DFT results

optB88-vdW//rev-vdW-DF2 gives CH$_3$N* ⟶ CH$_3$* + N* at the Si-terminated (011) facet of PtSi (lattice constants b < a < c) (remark: not checked against measurements; the surface itself rearranges) a reaction energy (each species adsorbed separately) of -0.07 eV.
harmonic transition-state theory on r²SCAN+rVV10//rev-vdW-DF2 gives the reaction Ru(EtCp)2* + O* → Ru(cyclo[C(CHCH3)CHCHCHCH])(EtCp)* + OH* on Ru(0001) precovered with 5.0 O per nm² (cell cross-section 1.59 nm^2) (remark: the same calculation in rev-vdW-DF2 missed its lab check on clean surfaces' barriers; no saddle, and the path may rise further; may be too fast, as any rise to the separated fragments isn't counted) a log10 of the forward rate constant in s⁻¹ (200 °C, per site at unit coverages) of -1.8, a log10 of the forward rate constant in s⁻¹ (300 °C, per site at unit coverages) of 0.8 and a log10 of the forward rate constant in s⁻¹ (400 °C, per site at unit coverages) of 2.6.